TaN (P-6m2), vacancy-mediated migration of In, substituting for N, as a complex with a vacant N site | r²SCAN (remark: this method missed its lab check; may not be converged with the cell's size; a structure wasn't relaxed in its final electronic state) | extrinsic diffusion activation energy (fixed vacancy concentration) 3.26 eV